According to r2SCAN, Ba2SiSe5 (Cm) has an electron band mass of 1.00 mₑ.